Simulation summary

| crystal | symmetry | case | functional | result |
|---|---|---|---|---|
| monoclinic intermetallic Y3Cu4Al2 | C2/m, monoclinic | - | optPBE-vdW | formation enthalpy -0.40 eV/atom |
| hexagonal Ti2PBi | P63/mmc, hexagonal | - | PBEsol | N(E) within ~0.2 eV of EF 0.438 states/eV per atom |
| hexagonal tungsten gallium carbide (W3GaC2) | P63/mmc, hexagonal | - | LDA | calculated electronic band gap 0.00 eV |
| LuGa2Al2 | I4/mmm | -1% biaxial strain in the (001) plane | r2SCAN | calculated electronic band gap 0.00 eV |
| orthorhombic Cs3RbIr2Cl2Br10 | Pmm2, orthorhombic | at 8 GPa | r2SCAN | unit-cell parameter a 6.845 Å; b lattice parameter 6.859 Å; c lattice constant 9.794 Å; D_calc 6.279 g cm⁻³; average nearest-neighbor distance ⟨dNN⟩ 2.639 Å; minimum distance from Cs to its nearest neighbors 3.422 Å |
| orthorhombic tungsten palladium silicide (WPdSi) | Pnma, orthorhombic | - | vdW-DF3-opt1 | volume 14.3 Å³ per atom |
| LiAgAl2Sn2Se8 | Imm2 | - | HSE06 | calculated electronic band gap 0.81 eV |
| trigonal lanthanum gold zinc arsenide (LaAuZnAs2) | P3m1, trigonal | - | PBEsol | formation enthalpy -0.69 eV/atom |